Simulation summary

According to r2SCAN meta-GGA, SrAg2SnS4 in I222 has an incompressibility of 42 GPa.
According to r2SCAN meta-GGA, DyAgSi in P-62m has a cell volume per atom of 19.8 Å³/atom.
At the HSE06 hybrid DFT level, Ho2SnI2 in R-3m (remark: 4f levels left out) shows a computed band-gap energy of 0.26 eV.
According to HSE06+D3, beryllium iodide in Ibam has a maximum phonon frequency ω_max at Γ (HSE06, no NAC) of 517 cm^-1, a relative contribution of the most intense peak to the total infrared intensity at the HSE06 level of 60 %, a HSE06 IIR of the most intense line of 580 km/mol per formula unit, a HSE06 total integrated infrared absorption intensity per unit volume of 10.10 km/mol per Å³ and a HSE06 frequency of the most intense IR mode of 401 cm^-1.
According to r2SCAN+D4, germanium ditelluride in P63/mmc has a cell volume per atom of 31.9 Å³/atom.
At the r2SCAN meta-GGA level, ZrAuCd in P63/mmc shows a mass per unit volume of 11.17 g/cm³, a decomposition energy ΔEd (compound minus competing phases) of -47 meV atom⁻¹, a crystal binding energy relative to isolated atoms of 3.85 eV per atom and a D(EF) of 0.49 per eV per atom.
At the r2SCAN+rVV10 level, potassium hexafluorogallate in Fm-3m shows a mass per unit volume of 3.10 g/cm³, a decomposition energy ΔEd (compound minus competing phases) of 28 meV atom⁻¹ and a crystal binding energy relative to isolated atoms of 4.18 eV per atom.
At the HSE06 with independent particles level, SnGe2O6 in C2/c shows an Abbe number from the HSE06 band structure of 42.8, an electronic dielectric constant ε∞ (HSE06, IPA) of 3.00 and an absorption coefficient α at λ = 193 nm from the HSE06 band structure of 16.13 per μm.
At the r2SCAN+rVV10, from the optical spectrum level, Ta3B2 in P4/mbm shows a Drude plasma energy ħω_p of 4.79 eV.
At the r2SCAN+rVV10 level, SrZn2P2 in P-3m1 shows a cell volume per atom of 20.2 Å³/atom.
At the r2SCAN meta-GGA level, La4Ga6O15 in Ima2 shows an enthalpy of formation of -2.78 eV per atom.
According to DD-r2SCANH with spin-orbit coupling, TlSbO4 in P21/c has a computed band-gap energy of 1.96 eV.
According to HSE06 hybrid DFT, cubic perovskite strontium metasilicate has a computed minimum direct energy gap of 5.41 eV.
According to r2SCAN meta-GGA, the (010) surface of K3Tl3Bi2 in Cmcm has a work function of 2.47 eV.
At the r2SCAN meta-GGA level, Sc4Pt3Ga in R-3m shows a magnetic moment of 0.00 Bohr magnetons per atom.
At the r2SCAN meta-GGA level, TlTmTe2 in R-3m shows an enthalpy of formation of -1.23 eV per atom.
At the HSE06 hybrid DFT level, Ag2MgSiSe4 in Pc shows a computed minimum direct energy gap of 2.37 eV.
At the r2SCAN with independent particles and HSE06's gap, at long wavelengths level, BiAs3Te6 in R3m (gap: HSE06, wavelength: 193, thickness: 500) shows a zero-frequency IPA refractive index n(0) of 7.85 and a long-wavelength birefringence in the independent-particle approximation of 0.530.
According to r2SCAN+rVV10, SrInAs in Pnma has a cell volume per atom of 28.9 Å³/atom.
According to r2SCAN+rVV10, LiSi2P3 in Cc has a cell volume per atom of 18.7 Å³/atom.
According to r2SCAN meta-GGA, SmMn4Al8 in I4/mmm has a mass per unit volume of 4.77 g/cm³, a decomposition energy ΔEd (compound minus competing phases) of 0 meV atom⁻¹ and a D(EF) of 0.31 per eV per atom.
According to r2SCAN meta-GGA, CaGeTe2 in Pm has an incompressibility of 33 GPa.
According to r2SCAN meta-GGA, Ba4UN4 in C2/m (remark: the magnetic order is undecided) has a maximum local magnetic moment of 0.05 μ_B, a magnetization of 0.02 T and an absolute DOS spin polarization at EF of 22 %.
According to r2SCAN meta-GGA, Ho3SnN in Pm-3m has a minimum principal-axis plasma energy ħω_p,min of 4.39 eV, an intermediate principal plasma energy normalized to the largest of 1, a flat-surface solar absorptance of 50 %, a daylight transmittance at a film thickness of 10 nm of 46 %, a Q_LSP (−ε′/ε″) at 633 nm of 0.05 and a R(633 nm) of 45 %.